Calculated properties

compound; space group; case; theory; remark; ΔE_sub [eV]
Fe6BGe2; P-62m; Si substituting for Ge, 1 in 6; N12; doubtful: it includes the strain energy of another functional's geometry; -0.75